First-principles data

We ran hybrid DFT (HSE06) on near-interface N_O plus H in an a-Al2O3/a-InGaZn4O7 stack (in the amorphous InGaZn4O7, 6.4 Å away from interface 1) (remark: one site in one model; the glass itself may hold the carrier; includes a wider rearrangement of the stack; its depth differs with its charge; this method missed its lab check) and found that its defect level (+4/+3) above EV of a-InGaZn4O7 is 0.88 eV.
When near-interface oxygen vacancy in a-HfO2/a-InGaZn4O7 (mixed Ga/Zn coordination (1 Ga, 3 Zn), 2.7 Å inside a-InGaZn4O7 from interface 1) is calculated with hybrid DFT (HSE06) (remark: one site in one model; one charge is only metastable; the glass itself may hold the carrier; includes a wider rearrangement of the stack; not converged with the cell's size; a lower structure may be missing; this method missed its lab check), the defect level (+2/0) above EV of a-InGaZn4O7 is 2.89 eV, the (+2/0) charge transition level below the CBM of amorphous InGaZn4O7 is -0.42 eV, the defect level (+2/0) above EV of a-HfO2 is 2.59 eV and the (+2/0) charge transition level below the CBM of amorphous HfO2 is 2.97 eV.